Relaxed structures from a DFT study of interstitial Cl at the 90° Shockley partial in Si (Fd-3m)

They can include metastable forms and reference structures, such as a clean host or a free molecule. Learned potentials proposed many of the starting structures, and made any amorphous part.

The defect in the dipole's cell (ClSi576, net moment 1 μB), relaxed in r2SCAN:
577
Lattice="18.8433 -18.9121 -0.0004 21.0148 18.9121 -0.0003 0 0 15.3992" pbc="T T T"
Si 16.446 -13.01 0.032
Si 23.083 -12.991 0.044
Si 18.662 -12.215 0.033
Si 25.253 -12.153 0.044
Si 11.917 -9.875 0.021
Si 18.625 -9.856 -0.001
Si 25.22 -9.82 0.005
Si 7.472 -6.658 0.039
Si 9.704 -5.796 0.038
Si 38.136 -0.409 0.047
Si 35.938 0.395 0.021
Si 32.924 6.631 0.025
Si 26.246 9.054 0.001
Si 28.484 9.857 0.019
Si 15.166 12.2 0.014
Si 21.764 12.2 0.02
Si 23.977 12.992 0.034
Si 19.478 16.133 0.039
Si 21.014 -16.156 0.081
Si 16.54 -15.369 0.068
Si 9.697 -3.379 0.061
Si 5.082 -2.75 0.091
Si 35.343 2.711 0.075
Si 8.646 2.901 0.129
Si 4.345 3.569 0.092
Si 23.89 15.351 0.065
Si 4.765 -0.393 0.241
Si 2.516 0.402 0.155
Si 9.098 0.623 0.523
Si 11.361 0.632 1.428
Si 15.728 -0.4 1.706
Si 13.141 -3.482 1.826
Si 15.438 -2.748 1.832
Si 22.309 -0.394 1.831
Si 17.985 0.391 1.781
Si 24.532 0.413 1.835
Si 18.266 2.741 1.833
Si 11.771 2.915 1.79
Si 13.984 3.601 1.814
Si 15.258 -12.285 1.945
Si 15.257 -9.895 1.919
Si 21.938 -9.847 1.926
Si 28.525 -9.78 1.884
Si 17.493 -9.092 1.916
Si 10.803 -9.041 1.945
Si 24.133 -9.035 1.924
Si 30.757 -6.761 1.892
Si 17.531 -6.722 1.883
Si 24.147 -6.69 1.898
Si 13.076 -5.865 1.877
Si 19.762 -5.922 1.886
Si 26.35 -5.909 1.886
Si 32.917 -5.866 1.924
Si 19.863 -3.56 1.856
Si 26.41 -3.565 1.877
Si 22.092 -2.75 1.865
Si 28.612 -2.81 1.885
Si 28.58 -0.435 1.851
Cl 33.294 -0.053 1.901
Si 31.595 2.646 1.943
Si 24.909 2.752 1.875
Si 20.502 3.542 1.854
Si 27.202 3.501 1.889
Si 34.03 5.766 1.949
Si 14.046 5.941 1.853
Si 20.619 5.9 1.88
Si 27.303 5.875 1.91
Si 29.566 6.63 1.938
Si 16.251 6.71 1.871
Si 22.851 6.693 1.894
Si 9.688 6.814 1.871
Si 29.593 9.031 1.945
Si 16.275 9.056 1.899
Si 22.894 9.055 1.918
Si 11.913 9.831 1.884
Si 18.481 9.837 1.911
Si 25.124 9.844 1.93
Si 18.457 12.187 1.937
Si 20.654 12.986 1.95
Si 17.702 -16.158 1.987
Si 19.897 -15.356 1.997
Si 19.784 -13.001 1.96
Si 21.98 -12.201 1.962
Si 10.821 -6.634 1.951
Si 6.321 -5.889 1.97
Si 6.256 -3.517 2.005
Si 32.868 -3.488 1.95
Si 35.139 -2.926 1.962
Si 8.474 -2.652 2.021
Si 35.305 -0.607 2.011
Si 30.74 0.382 1.965
Si 39.072 0.398 2.042
Si 5.445 2.77 2.027
Si 34 3.335 1.962
Si 7.57 3.669 2.041
Si 7.51 6.001 1.974
Si 25.11 12.213 1.956
Si 20.566 15.34 1.979
Si 22.758 16.142 1.998
Si 1.457 -0.408 2.073
Si 5.83 0.424 2.189
Si 8.102 -0.313 2.381
Si 12.371 -0.306 3.425
Si 14.662 0.404 3.609
Si 12.023 -2.65 3.743
Si 19.035 -0.407 3.729
Si 14.986 2.75 3.733
Si 10.77 3.765 3.74
Si 18.619 -9.863 3.845
Si 14.151 -9.073 3.839
Si 20.833 -9.065 3.845
Si 27.414 -9.043 3.809
Si 14.184 -6.688 3.805
Si 20.856 -6.708 3.816
Si 27.411 -6.725 3.803
Si 29.628 -6.038 3.793
Si 16.435 -5.918 3.803
Si 23.066 -5.904 3.819
Si 29.628 -3.732 3.786
Si 16.532 -3.552 3.766
Si 23.149 -3.552 3.796
Si 18.788 -2.761 3.78
Si 25.359 -2.76 3.799
Si 25.488 -0.403 3.797
Si 21.273 0.405 3.767
Si 27.675 0.369 3.8
Si 28.258 2.684 3.847
Si 21.572 2.754 3.788
Si 17.207 3.538 3.762
Si 23.827 3.551 3.806
Si 17.313 5.896 3.793
Si 23.948 5.911 3.824
Si 10.776 6.071 3.783
Si 12.994 6.747 3.784
Si 19.532 6.687 3.81
Si 26.2 6.686 3.839
Si 19.572 9.043 3.835
Si 12.999 9.067 3.806
Si 21.787 9.838 3.848
Si 15.187 9.864 3.816
Si 15.159 12.208 3.838
Si 21.016 -16.156 3.929
Si 16.523 -15.38 3.887
Si 16.436 -13.019 3.87
Si 23.082 -12.993 3.892
Si 18.653 -12.222 3.875
Si 25.253 -12.155 3.892
Si 11.914 -9.881 3.863
Si 25.219 -9.823 3.851
Si 7.473 -6.659 3.89
Si 9.704 -5.796 3.888
Si 9.699 -3.379 3.911
Si 5.084 -2.751 3.941
Si 31.739 -2.808 3.909
Si 35.318 2.701 3.874
Si 30.597 3.414 3.926
Si 4.346 3.568 3.941
Si 30.663 5.814 3.892
Si 32.918 6.623 3.87
Si 26.243 9.061 3.857
Si 28.484 9.857 3.873
Si 21.765 12.197 3.873
Si 17.367 12.947 3.885
Si 23.978 12.989 3.887
Si 17.306 15.279 3.936
Si 23.892 15.349 3.919
Si 19.464 16.136 3.917
Si 38.059 -0.411 4.005
Si 2.523 0.402 4.003
Si 35.82 0.375 4.049
Si 8.646 2.901 3.978
Si 4.77 -0.394 4.086
Si 31.054 -0.57 4.222
Si 9.099 0.623 4.373
Si 11.359 0.632 5.277
Si 28.953 -0.642 5.444
Si 15.728 -0.4 5.566
Si 11.769 2.916 5.64
Si 28.514 -9.788 5.731
Si 30.726 -6.772 5.724
Si 17.543 -6.705 5.734
Si 24.142 -6.707 5.744
Si 13.078 -5.865 5.726
Si 19.773 -5.912 5.739
Si 26.345 -5.941 5.729
Si 19.872 -3.553 5.712
Si 26.387 -3.611 5.717
Si 13.142 -3.482 5.677
Si 28.594 -2.93 5.699
Si 15.438 -2.748 5.685
Si 22.101 -2.746 5.724
Si 22.313 -0.392 5.713
Si 17.985 0.391 5.652
Si 24.534 0.418 5.737
Si 18.265 2.741 5.69
Si 24.907 2.757 5.742
Si 20.501 3.542 5.718
Si 13.981 3.602 5.665
Si 14.044 5.942 5.705
Si 20.618 5.9 5.738
Si 16.247 6.714 5.715
Si 9.682 6.808 5.72
Si 16.271 9.061 5.739
Si 11.897 9.823 5.726
Si 17.692 -16.154 5.824
Si 19.889 -15.355 5.839
Si 13.081 -13.039 5.794
Si 19.78 -13.001 5.805
Si 15.308 -12.227 5.791
Si 21.977 -12.204 5.809
Si 15.283 -9.855 5.767
Si 21.934 -9.853 5.774
Si 17.513 -9.068 5.766
Si 10.807 -9.042 5.793
Si 24.129 -9.046 5.772
Si 10.824 -6.635 5.8
Si 32.905 -5.959 5.772
Si 6.321 -5.889 5.821
Si 32.846 -3.624 5.799
Si 34.996 -2.785 5.818
Si 31.927 2.676 5.812
Si 27.196 3.519 5.77
Si 34.168 3.499 5.806
Si 27.302 5.887 5.773
Si 7.505 5.998 5.823
Si 29.563 6.648 5.811
Si 22.851 6.693 5.755
Si 29.594 9.043 5.804
Si 22.894 9.055 5.774
Si 18.481 9.828 5.767
Si 25.125 9.842 5.789
Si 18.461 12.173 5.803
Si 25.111 12.212 5.811
Si 20.654 12.985 5.802
Si 20.569 15.339 5.836
Si 6.256 -3.517 5.855
Si 8.475 -2.652 5.87
Si 1.484 -0.406 5.927
Si 34.596 -0.442 5.898
Si 39.116 0.412 5.906
Si 5.444 2.769 5.876
Si 7.568 3.666 5.89
Si 22.761 16.143 5.85
Si 32.278 0.327 5.995
Si 5.828 0.423 6.039
Si 8.102 -0.312 6.23
Si 12.365 -0.307 7.274
Si 28.045 0.308 7.463
Si 14.65 0.405 7.458
Si 29.644 -3.742 7.631
Si 16.537 -3.547 7.619
Si 23.187 -3.534 7.646
Si 18.794 -2.757 7.635
Si 12.022 -2.651 7.592
Si 25.408 -2.742 7.638
Si 19.051 -0.404 7.598
Si 25.741 -0.398 7.565
Si 21.302 0.401 7.649
Si 28.381 2.661 7.64
Si 14.98 2.751 7.583
Si 21.581 2.751 7.648
Si 17.198 3.544 7.611
Si 10.768 3.766 7.59
Si 17.308 5.901 7.64
Si 10.773 6.072 7.634
Si 12.989 6.755 7.634
Si 16.56 -15.356 7.746
Si 16.455 -12.996 7.721
Si 23.081 -12.991 7.741
Si 18.669 -12.207 7.726
Si 25.252 -12.154 7.742
Si 11.925 -9.861 7.715
Si 18.632 -9.848 7.695
Si 25.22 -9.821 7.701
Si 14.163 -9.059 7.689
Si 20.846 -9.053 7.695
Si 27.416 -9.043 7.662
Si 7.474 -6.654 7.742
Si 14.19 -6.677 7.657
Si 20.875 -6.694 7.666
Si 27.418 -6.724 7.655
Si 29.638 -6.045 7.65
Si 16.442 -5.91 7.655
Si 23.089 -5.89 7.667
Si 9.706 -5.797 7.737
Si 31.786 -2.884 7.749
Si 35.365 2.749 7.737
Si 30.72 3.392 7.726
Si 23.839 3.544 7.675
Si 30.708 5.803 7.724
Si 23.953 5.906 7.683
Si 19.527 6.688 7.662
Si 26.207 6.678 7.705
Si 32.947 6.652 7.721
Si 19.57 9.042 7.689
Si 12.991 9.078 7.656
Si 26.248 9.057 7.716
Si 15.191 9.844 7.67
Si 21.782 9.843 7.699
Si 28.485 9.863 7.729
Si 15.164 12.178 7.691
Si 21.764 12.201 7.724
Si 17.347 12.988 7.711
Si 23.977 12.994 7.737
Si 17.26 15.338 7.738
Si 19.439 16.148 7.749
Si 21.011 -16.154 7.775
Si 9.7 -3.38 7.76
Si 5.085 -2.748 7.791
Si 37.996 -0.404 7.782
Si 35.746 0.395 7.765
Si 8.645 2.902 7.829
Si 4.342 3.569 7.788
Si 23.893 15.352 7.77
Si 4.776 -0.391 7.942
Si 2.531 0.406 7.859
Si 31.365 -0.598 8.052
Si 9.101 0.625 8.221
Si 11.359 0.633 9.127
Si 29.182 -0.591 9.298
Si 15.714 -0.399 9.412
Si 13.139 -3.48 9.527
Si 28.67 -2.869 9.546
Si 15.434 -2.747 9.534
Si 22.451 -0.395 9.546
Si 17.964 0.397 9.493
Si 18.256 2.746 9.537
Si 11.768 2.916 9.49
Si 13.979 3.606 9.515
Si 13.104 -13.012 9.65
Si 15.327 -12.208 9.644
Si 15.295 -9.84 9.619
Si 21.946 -9.842 9.625
Si 28.515 -9.786 9.584
Si 17.525 -9.056 9.616
Si 10.812 -9.035 9.645
Si 24.141 -9.03 9.623
Si 30.728 -6.762 9.592
Si 17.555 -6.694 9.584
Si 24.166 -6.685 9.595
Si 32.921 -5.985 9.627
Si 13.079 -5.862 9.577
Si 19.787 -5.902 9.587
Si 26.373 -5.906 9.579
Si 26.446 -3.565 9.562
Si 19.893 -3.543 9.56
Si 22.132 -2.739 9.57
Si 24.754 0.382 9.555
Si 24.977 2.736 9.579
Si 20.491 3.545 9.562
Si 27.285 3.453 9.595
Si 27.338 5.844 9.614
Si 14.041 5.946 9.555
Si 20.614 5.9 9.583
Si 29.591 6.633 9.643
Si 16.247 6.71 9.569
Si 22.844 6.699 9.599
Si 9.682 6.809 9.572
Si 29.603 9.035 9.646
Si 16.273 9.053 9.594
Si 22.893 9.059 9.62
Si 11.895 9.83 9.585
Si 18.474 9.845 9.609
Si 25.122 9.851 9.634
Si 18.447 12.198 9.632
Si 20.645 12.994 9.646
Si 17.703 -16.148 9.68
Si 19.898 -15.35 9.693
Si 19.788 -12.995 9.658
Si 21.984 -12.196 9.66
Si 10.824 -6.63 9.651
Si 6.321 -5.882 9.668
Si 32.872 -3.66 9.654
Si 6.259 -3.513 9.702
Si 35.011 -2.774 9.666
Si 8.478 -2.652 9.719
Si 34.769 -0.411 9.729
Si 39.056 0.405 9.712
Si 31.986 2.689 9.655
Si 5.441 2.77 9.726
Si 34.205 3.533 9.663
Si 7.566 3.668 9.74
Si 7.505 6 9.674
Si 25.112 12.218 9.657
Si 20.554 15.35 9.673
Si 22.75 16.147 9.692
Si 1.445 -0.403 9.755
Si 32.544 0.371 9.772
Si 5.843 0.427 9.886
Si 8.11 -0.312 10.08
Si 12.36 -0.306 11.126
Si 14.646 0.406 11.308
Si 12.02 -2.65 11.443
Si 19.058 -0.403 11.411
Si 21.312 0.401 11.432
Si 14.979 2.751 11.433
Si 10.768 3.765 11.441
Si 18.637 -9.843 11.546
Si 14.168 -9.053 11.541
Si 20.851 -9.048 11.546
Si 27.421 -9.029 11.513
Si 14.193 -6.673 11.507
Si 20.883 -6.689 11.516
Si 27.426 -6.705 11.51
Si 29.641 -5.998 11.515
Si 16.445 -5.907 11.503
Si 23.1 -5.883 11.518
Si 29.647 -3.68 11.516
Si 16.539 -3.545 11.464
Si 23.211 -3.525 11.493
Si 18.797 -2.755 11.474
Si 25.442 -2.733 11.492
Si 25.901 -0.408 11.471
Si 28.344 0.268 11.463
Si 28.445 2.65 11.52
Si 21.586 2.752 11.475
Si 17.197 3.545 11.463
Si 23.845 3.543 11.484
Si 17.307 5.903 11.494
Si 23.955 5.906 11.513
Si 10.773 6.071 11.485
Si 19.526 6.69 11.506
Si 26.208 6.678 11.522
Si 12.988 6.755 11.486
Si 19.57 9.043 11.526
Si 12.991 9.078 11.51
Si 26.248 9.057 11.549
Si 15.194 9.836 11.526
Si 21.782 9.843 11.544
Si 21.013 -16.151 11.628
Si 16.568 -15.351 11.603
Si 16.461 -12.991 11.576
Si 23.084 -12.987 11.593
Si 18.675 -12.203 11.579
Si 25.255 -12.148 11.593
Si 11.931 -9.853 11.568
Si 25.225 -9.813 11.553
Si 7.473 -6.652 11.586
Si 9.705 -5.796 11.588
Si 9.698 -3.379 11.612
Si 31.813 -2.875 11.581
Si 5.085 -2.749 11.635
Si 38.029 -0.399 11.648
Si 35.375 2.755 11.601
Si 30.757 3.406 11.568
Si 4.344 3.572 11.641
Si 30.727 5.814 11.566
Si 32.96 6.663 11.576
Si 28.484 9.867 11.564
Si 15.171 12.167 11.551
Si 21.764 12.201 11.565
Si 17.352 12.986 11.56
Si 23.977 12.994 11.581
Si 17.268 15.337 11.586
Si 23.894 15.353 11.609
Si 19.445 16.149 11.601
Si 31.627 -0.554 11.675
Si 2.535 0.408 11.677
Si 35.795 0.406 11.658
Si 8.643 2.902 11.678
Si 4.777 -0.391 11.774
Si 9.096 0.624 12.076
Si 11.355 0.633 12.981
Si 15.726 -0.4 13.254
Si 22.384 -0.392 13.347
Si 17.983 0.393 13.326
Si 24.644 0.398 13.317
Si 11.768 2.916 13.341
Si 28.515 -9.783 13.435
Si 30.723 -6.751 13.448
Si 17.551 -6.698 13.433
Si 24.156 -6.693 13.449
Si 13.079 -5.864 13.428
Si 19.782 -5.905 13.433
Si 26.361 -5.92 13.44
Si 26.417 -3.584 13.431
Si 13.141 -3.481 13.377
Si 19.886 -3.546 13.402
Si 15.437 -2.747 13.381
Si 22.122 -2.74 13.406
Si 18.266 2.743 13.381
Si 24.939 2.746 13.401
Si 20.502 3.544 13.4
Si 27.23 3.494 13.396
Si 13.979 3.603 13.365
Si 14.043 5.943 13.404
Si 20.618 5.902 13.428
Si 27.316 5.871 13.439
Si 16.247 6.714 13.425
Si 22.851 6.694 13.44
Si 9.682 6.811 13.422
Si 11.894 9.838 13.435
Si 17.7 -16.148 13.54
Si 19.896 -15.35 13.549
Si 13.101 -13.019 13.508
Si 19.786 -12.995 13.512
Si 15.324 -12.213 13.499
Si 21.983 -12.198 13.513
Si 15.292 -9.844 13.471
Si 21.941 -9.845 13.477
Si 17.521 -9.06 13.467
Si 10.809 -9.038 13.496
Si 24.137 -9.035 13.475
Si 10.824 -6.632 13.502
Si 32.919 -5.98 13.476
Si 6.32 -5.888 13.518
Si 32.87 -3.655 13.504
Si 28.63 -2.898 13.464
Si 35.015 -2.792 13.516
Si 39.145 0.419 13.534
Si 31.973 2.704 13.51
Si 34.203 3.525 13.527
Si 7.506 6 13.524
Si 29.569 6.655 13.464
Si 29.595 9.048 13.484
Si 16.273 9.059 13.454
Si 22.894 9.057 13.465
Si 18.482 9.829 13.452
Si 25.125 9.844 13.478
Si 18.464 12.173 13.465
Si 25.11 12.214 13.504
Si 20.657 12.986 13.492
Si 20.576 15.339 13.511
Si 22.766 16.145 13.536
Si 6.254 -3.516 13.553
Si 8.472 -2.652 13.57
Si 29.129 -0.621 13.614
Si 1.502 -0.402 13.592
Si 34.758 -0.433 13.581
Si 32.53 0.389 13.583
Si 5.442 2.77 13.577
Si 7.567 3.668 13.591
Si 5.821 0.423 13.737
Si 8.096 -0.312 13.931
Si 12.368 -0.307 14.974
Si 31.11 -0.581 15.119
Si 14.657 0.404 15.154
Si 27.768 0.368 15.249
Si 16.536 -3.55 15.312
Si 23.165 -3.543 15.345
Si 18.793 -2.759 15.321
Si 12.021 -2.65 15.292
Si 25.378 -2.75 15.344
Si 19.052 -0.406 15.259
Si 25.558 -0.395 15.295
Si 21.301 0.402 15.276
Si 14.985 2.75 15.28
Si 28.282 2.691 15.338
Si 21.582 2.752 15.324
Si 17.205 3.54 15.309
Si 23.84 3.542 15.333
Si 10.769 3.767 15.291
Si 17.312 5.898 15.342
Si 10.775 6.073 15.333
Si 12.992 6.753 15.333
Si 14.154 -9.069 15.391
Si 20.839 -9.058 15.397
Si 27.415 -9.04 15.366
Si 14.186 -6.684 15.358
Si 20.864 -6.701 15.366
Si 27.414 -6.72 15.367
Si 29.63 -6.033 15.387
Si 16.438 -5.915 15.352
Si 23.075 -5.896 15.367
Si 29.634 -3.727 15.392
Si 31.757 -2.828 15.38
Si 30.611 3.434 15.356
Si 30.669 5.828 15.387
Si 23.953 5.905 15.363
Si 19.531 6.69 15.356
Si 26.206 6.675 15.374
Si 19.571 9.046 15.381
Si 12.997 9.075 15.354
Si 21.785 9.841 15.394
Si 15.19 9.859 15.384
Si 17.374 12.944 15.39
Si 17.319 15.276 15.393
